Simulation summary

r2SCAN ΔSCF on r2SCAN+rVV10 geometries run on (0001)-oriented hexagonal La₂O₃ with a hydroxylated surface carrying 10.0 OH sites per nm², surface O atom (bonded to 3 La, and to C of the adsorbate; 0.3 Å below the adsorbate-free surface's top heavy atom) beside intact adsorbed acetylacetone (enol), coverage 0.83 × 10¹⁴ cm⁻² (remark: its lab check passed, but had no case like this; one of several forms of this termination; the surface is metastable, as it has a lower form; at best metastable, as a reacted form is lower; a bond of the surface opens; a little less sure, as it converged slowly) finished: EB(O 1s) (adsorbate-free surface E_vac = 0, calibrated to one experimental line) = 533.94 eV
r2SCAN ΔSCF on r2SCAN+rVV10 geometries run on (OH + H)/Si(100)-(2×1) (one pair per dimer, all OH on one side of the row), O atom (in C3HCoNO4; bonded to N, and to Si of the surface) of reacted Co(CO)3(NO) (turned into C3HCoNO4 (with H from the slab, on Si)), coverage 0.85 × 10¹⁴ cm⁻² (remark: its lab check passed, but had no case like this; the surface is metastable, as it has a lower form; other products may be lower; less sure, as electrons probably drifted into a level that the hole pulls down) finished: EB(O 1s) (adsorbate-free surface E_vac = 0, calibrated to one experimental line) = 536.52 eV
PBEsol ΔSCF on r2SCAN+rVV10 geometries run on HfO₂(001) (monoclinic, hydroxylated, bridging OH at 7.6 nm⁻²), surface O atom (bonded to 2 Hf, and to Hf of the adsorbate; 0.1 Å below the adsorbate-free surface's top heavy atom; one of 2 alike) beside the adsorbed product of the step O-H* + O-Hf(C5H5)(NMe2)2* → (O)2Hf(C5H5)(NMe2)* + HNMe2 (earlier: HfCp(NMe2)3 binds at O-H and loses NMe2 as HNMe2), coverage 0.95 × 10¹⁴ cm⁻² (remark: its lab check passed, but had no case like this; the product may have lower forms) finished: EB(O 1s) (adsorbate-free surface E_vac = 0, calibrated to one experimental line) = 535.13 eV, O 1s binding energy shift relative to the substrate peak = -0.27 eV
PBEsol ΔSCF on r2SCAN+rVV10 geometries run on ZrO₂(1̄11) (monoclinic, hydroxylated, bridging OH at 4.5 nm⁻²), O atom (bonded to H and C; donating an H bond to O) of intact adsorbed EtCOOH, coverage 0.75 × 10¹⁴ cm⁻² (remark: its lab check passed, but had no case like this; at best metastable, as a reacted form is lower; a bond of the surface opens) finished: EB(O 1s) (adsorbate-free surface E_vac = 0, calibrated to one experimental line) = 537.48 eV, O 1s binding energy shift relative to the substrate peak = 2.65 eV
PBEsol ΔSCF on r2SCAN+rVV10 geometries run on pristine rutile TiO₂(110), surface O atom (bonded to 3 Ti, and to Ti of the adsorbate; 1.2 Å below the adsorbate-free surface's top heavy atom) beside the adsorbed product of the step TiCl4 → TiCl3* + Cl*, coverage 0.87 × 10¹⁴ cm⁻² (remark: its lab check passed, but had no case like this; the product may have lower forms) finished: EB(O 1s) (adsorbate-free surface E_vac = 0, calibrated to one experimental line) = 536.19 eV, O 1s binding energy shift relative to the substrate peak = 0.07 eV
HSE06 ΔSCF on r2SCAN+rVV10 geometries run on bare zinc-blende ZnS(110), O atom (bonded to H and C; donating an H bond to S) of intact adsorbed acetic acid, coverage 0.82 × 10¹⁴ cm⁻² (remark: its lab check passed, but had no case like this) finished: EB(O 1s) (adsorbate-free surface E_vac = 0, calibrated to one experimental line) = 539.44 eV
HSE06 ΔSCF on r2SCAN+rVV10 geometries run on SiO₂(101) (α-cristobalite, single SiOH: 4.9 nm⁻²), O atom (bonded to C and Zr; accepting an H bond from O; one of 4 alike) of intact adsorbed Zr(OEt)4, coverage 0.61 × 10¹⁴ cm⁻² (remark: its lab check passed, but had no case like this) finished: EB(O 1s) (adsorbate-free surface E_vac = 0, calibrated to one experimental line) = 536.50 eV, O 1s binding energy shift relative to the substrate peak = -1.45 eV
r2SCAN ΔSCF on r2SCAN+rVV10 geometries run on bare β-Ga₂O₃ (010) surface, surface O atom (bonded to 2 Ga, and to Al of the adsorbate; level with the adsorbate-free surface's top heavy atom) beside reacted AlCl3 (split into AlCl2 (on Ga and O) and Cl (on Ga)), coverage 0.73 × 10¹⁴ cm⁻² (remark: its lab check passed, but had no case like this; the surface is metastable, as it has a lower form; other products may be lower) finished: EB(O 1s) (adsorbate-free surface E_vac = 0, calibrated to one experimental line) = 537.14 eV, O 1s binding energy shift relative to the substrate peak = 0.79 eV, initial-state part of BE(O 1s) − BE(substrate O 1s) = 0.56 eV, O 1s core-level shift from the substrate line (final-state part only) = 0.23 eV
HSE06 ΔSCF on r2SCAN+rVV10 geometries run on am-InGaZnO₄ with a surface OH concentration of 6.9 per nm², surface O atom (bonded to Ga and In, and to Al of the adsorbate; 1.2 Å below the adsorbate-free surface's top heavy atom) beside the adsorbed product of the step O-H* + O-AlEt2* → (O)2AlEt* + C2H6 (earlier: AlEt3 monomer binds at O-H and loses Et as C2H6), coverage 0.86 × 10¹⁴ cm⁻² (remark: its lab check passed, but had no case like this; one small patch, and a learned potential made the glass; the surface is metastable, as it has a lower form; the product may have lower forms) finished: EB(O 1s) (adsorbate-free surface E_vac = 0, calibrated to one experimental line) = 535.27 eV, O 1s binding energy shift relative to the substrate peak = 0.74 eV
r2SCAN ΔSCF on r2SCAN+rVV10 geometries run on pristine (010) facet of Pnma NiSi (smallest lattice constant b), O atom (bonded to C and Si, and to Ni of the surface) of intact adsorbed Si(OEt)4, coverage 0.44 × 10¹⁴ cm⁻² (remark: its lab check passed, but had no case like this; the thin slab distorts; the surface is metastable, as it has a lower form) finished: O 1s core-level binding energy (CLBE, Fermi-level reference, aligned to one measured peak) = 533.40 eV
r2SCAN ΔSCF run on monoclinic HfO2(010) between TiN(001) electrodes with 7.5 more O per nm², O atom (bonded to 1 H at 0.99 Å, 1 Ti at 2.04 Å and 2 Hf at 2.25 to 2.51 Å; bonded to the added H; 2.2 Å into the monoclinic HfO2(010) from the electrode's outer plane) at interstitial H (2.1 Å into the monoclinic HfO2(010) from the electrode's outer plane) in a stack (remark: atoms' shifts narrowly missed their lab check; one small model of the interface; the oxide's binding energies are probably too high) finished: O 1s core-electron binding energy (CEBE) from the Fermi level, with one-line calibration to experiment = 531.18 eV
PBEsol ΔSCF on r2SCAN+rVV10 geometries run on hydroxylated (0001) surface of wurtzite ZnO with 5.6 bridging OH groups per nm², O atom (in C4H10AlO; bonded to C and Al, and to Zn of the surface) of the adsorbed product of the step O-H* + AlMe2(OiPr) → O-AlMe(OiPr)* + CH4, coverage 0.92 × 10¹⁴ cm⁻² (remark: its lab check passed, but had no case like this; the slab has an unscreened polarization field; the slab's own field lowers the top's lines by roughly 0.2 eV against the substrate's; the product may have lower forms) finished: EB(O 1s) (adsorbate-free surface E_vac = 0, calibrated to one experimental line) = 534.87 eV, O 1s binding energy shift relative to the substrate peak = 1.34 eV
r2SCAN ΔSCF on r2SCAN+rVV10 geometries run on am-Al₂O₃ with a surface OH concentration of 7.2 per nm², O atom (bonded to C and Hf; O-C 1.41 Å, O-Hf 1.99 Å; one of 2 alike) of intact adsorbed Hf(OiPr)4, coverage 0.45 × 10¹⁴ cm⁻² (remark: its lab check passed, but had no case like this; one small patch, and a learned potential made the glass; the surface is metastable, as it has a lower form) finished: EB(O 1s) (adsorbate-free surface E_vac = 0, calibrated to one experimental line) = 535.27 eV, O 1s binding energy shift relative to the substrate peak = -0.76 eV, initial-state part of BE(O 1s) − BE(substrate O 1s) = -0.61 eV, O 1s core-level shift from the substrate line (final-state part only) = -0.15 eV
r2SCAN ΔSCF on r2SCAN+rVV10 geometries run on amorphous Si₃N₄ surface with F and NH densities of 4.3 and 4.3 nm⁻², respectively, O atom (in O2; bonded to O, and to Si of the surface) of reacted O2 (split into O (on N) and O (on Si)), coverage 0.86 × 10¹⁴ cm⁻² (remark: its lab check passed, but had no case like this; one small patch, and a learned potential made the glass; the surface is metastable, as it has a lower form; other products may be lower; less sure, as electrons probably drifted into a level that the hole pulls down) finished: EB(O 1s) (adsorbate-free surface E_vac = 0, calibrated to one experimental line) = 536.22 eV
r2SCAN ΔSCF on r2SCAN+rVV10 geometries run on (2×2)-O_hcp/Ru(0001) at θ_O = 0.25, O atom (bonded to H and P; donating an H bond to O; one of 2 alike) of intact adsorbed BuPO3H2, coverage 0.57 × 10¹⁴ cm⁻² (remark: its lab check passed, but had no case like this) finished: O 1s core-level binding energy (CLBE, Fermi-level reference, aligned to one measured peak) = 532.74 eV
HSE06 ΔSCF on r2SCAN+rVV10 geometries run on GaN(0001), with OH on three in four of the top Ga atoms and H2O on the rest, surface O atom (bonded to H and Ga, and to In of the adsorbate; donating an H bond to O; level with the adsorbate-free surface's top heavy atom; one of 2 alike) beside the adsorbed product of the step O-H* + InMe3 → O-InMe2* + CH4, coverage 0.95 per nm² (remark: its lab check passed, but had no case like this; the slab has an unscreened polarization field; the surface is metastable, as it has a lower form; the slab's own field lowers the top's lines by roughly 0.2 eV against the substrate's; the product may have lower forms) finished: EB(O 1s) (adsorbate-free surface E_vac = 0, calibrated to one experimental line) = 536.54 eV
HSE06 ΔSCF on r2SCAN+rVV10 geometries run on pristine InP(110), O atom (bonded to P and In of the surface) of reacted RuO4 (split into O3Ru (on In and P) and O (on In and P)), coverage 0.68 × 10¹⁴ cm⁻² (remark: its lab check passed, but had no case like this; other products may be lower) finished: EB(O 1s) (adsorbate-free surface E_vac = 0, calibrated to one experimental line) = 536.12 eV
PBEsol ΔSCF on r2SCAN+rVV10 geometries run on symmetrically dimerized bare diamond(100)(2×1) surface, O atom (bonded to H and C) of intact adsorbed acetic acid, coverage 0.99 × 10¹⁴ cm⁻² (remark: a lower magnetic state wasn't used; at best metastable, as a reacted form is lower) finished: EB(O 1s) (adsorbate-free surface E_vac = 0, calibrated to one experimental line) = 537.70 eV
HSE06 ΔSCF on r2SCAN+rVV10 geometries run on amorphous Ta2O5 with 4.7 OH per nm², surface O atom (bonded to 2 Ta, and to Ti of the adsorbate; 1.8 Å below the adsorbate-free surface's top heavy atom) beside the adsorbed product of the step O-Ti(OiPr)3* + H2O → O-Ti(OH)(OiPr)2* + iPrOH (earlier: Ti(OiPr)4 binds at O-H and loses OiPr as iPrOH), coverage 0.79 per nm² (remark: its lab check passed, but had no case like this; one small patch, and a learned potential made the glass; the surface is metastable, as it has a lower form; the product may have lower forms) finished: EB(O 1s) (adsorbate-free surface E_vac = 0, calibrated to one experimental line) = 534.94 eV, O 1s binding energy shift relative to the substrate peak = -0.38 eV
PBEsol ΔSCF on r2SCAN+rVV10 geometries run on Si₀.₅Ge₀.₅(100) with every Si–Ge dimer saturated by OH (on Si) and H (on Ge), adjacent dimers in a row oppositely oriented, O atom (bonded to Ru; one of 2 alike) of intact adsorbed RuO4, coverage 0.82 × 10¹⁴ cm⁻² (remark: its lab check passed, but had no case like this; one random arrangement of the alloy; at best metastable, as a reacted form is lower; a bond of the surface opens; less sure, as electrons probably drifted into a level that the hole pulls down) finished: EB(O 1s) (adsorbate-free surface E_vac = 0, calibrated to one experimental line) = 535.03 eV
r2SCAN ΔSCF on r2SCAN+rVV10 geometries run on pristine Cu₂O(111), surface O atom (bonded to 2 Cu, and to Si of the adsorbate; 0.3 Å above the adsorbate-free surface's top heavy atom) beside reacted SiH3(NiPr2) (split into C6H16NSi (on Cu and O) and H (on Cu)), coverage 0.81 × 10¹⁴ cm⁻² (remark: its lab check passed, but had no case like this; another termination may be more stable; the surface is metastable, as it has a lower form; includes a rearrangement of the slab; other products may be lower) finished: EB(O 1s) (adsorbate-free surface E_vac = 0, calibrated to one experimental line) = 536.28 eV, O 1s binding energy shift relative to the substrate peak = 0.54 eV, initial-state part of BE(O 1s) − BE(substrate O 1s) = -0.34 eV, O 1s core-level shift from the substrate line (final-state part only) = 0.88 eV